crystal	symmetry	system	method	density of states within about 0.2 eV of the Fermi level [states/eV per atom]	spin polarisation near the Fermi level [%]	largest spin moment on one atom [μB]
Co₄Ag₃Al	#8	magnetic ordering: ferromagnetic	GGA-PBEsol	0.973	-62.37	1.622